## Na3H5Se4O16 (P-1)
DFT-r2SCAN results
stiffness coefficient c11: 37.7 GPa
stiffness coefficient c12: 16.1 GPa
stiffness coefficient c13: 13.1 GPa
stiffness coefficient c22: 59.5 GPa
stiffness coefficient c23: 16.5 GPa
stiffness coefficient c33: 43.4 GPa

## Al4AuPt3Y2 (P-4m2, no. 115)
DFT-r2SCAN results
stiffness coefficient c11: 159 GPa
stiffness coefficient c12: 107 GPa
stiffness coefficient c13: 120 GPa
stiffness coefficient c33: 176 GPa
stiffness coefficient c44: 43.0 GPa
stiffness coefficient c66: 22.3 GPa

## Cu2Mg3Ca2 (C2/m, no. 12)
DFT-r2SCAN results
stiffness coefficient c46: 1.1 GPa

## LaIr3Al2 (P6/mmm)
DFT-r2SCAN results
stiffness coefficient c11: 301 GPa
stiffness coefficient c12: 88.4 GPa
stiffness coefficient c13: 133 GPa
stiffness coefficient c33: 293 GPa
stiffness coefficient c44: 85.0 GPa

## La2AgAl7 (P-4m2)
DFT-r2SCAN results
stiffness coefficient c11: 120 GPa
stiffness coefficient c12: 39.4 GPa
stiffness coefficient c13: 57.4 GPa
stiffness coefficient c33: 138 GPa
stiffness coefficient c44: 46.4 GPa
stiffness coefficient c66: 48.0 GPa

## SnPd5Te (P4/mmm, no. 123)
DFT-r2SCAN results
stiffness coefficient c11: 174 GPa
stiffness coefficient c12: 100 GPa
stiffness coefficient c13: 130 GPa
stiffness coefficient c33: 152 GPa
stiffness coefficient c44: 54.5 GPa
stiffness coefficient c66: 9.0 GPa

## Zn2RuY2 (Immm, no. 71)
DFT-r2SCAN results
remark: elastically unstable
stiffness coefficient c11: 168 GPa
stiffness coefficient c12: 88.3 GPa
stiffness coefficient c13: 38.3 GPa
stiffness coefficient c22: 155 GPa
stiffness coefficient c23: 48.1 GPa
stiffness coefficient c33: 133 GPa

## Al2InPdSc4 (R-3m, no. 166)
DFT-r2SCAN results
stiffness coefficient c11: 153 GPa
stiffness coefficient c12: 64.0 GPa
stiffness coefficient c13: 44.8 GPa
stiffness coefficient c33: 173 GPa
stiffness coefficient c44: 30.0 GPa
stiffness coefficient c14: -21.7 GPa